DFT results

| Compound | Symmetry | Method | Remark | Highest zone-center phonon frequency [cm⁻¹] |
|---|---|---|---|---|
| Pt5Mg | #123 | MACE-MPA-0 (machine-learned potential) | without LO-TO splitting | 288 |